DFT results

## KY5S8 (C2/m), (101) surface
DFT (r2SCAN) results
surface formation energy: 0.52 J/m2

## NbSe4(100) surface (#124)
DFT (r2SCAN) results
work function φ: 5.43 eV